Computed values

With MACE-MPA-0+D3(BJ) (machine-learned potential), we obtain for In2Ga3AlN6 [Cm, #8] (biaxial ε∥ = +1.2%, (100) plane) an average volume per atom of 12.7 Å³ per atom.

Calculations on ZrMoO5 [Pm] (+2% biaxial strain in the (010) plane) with GW (G0W0 from PBE) yield a computed minimum direct band gap of 2.916 eV.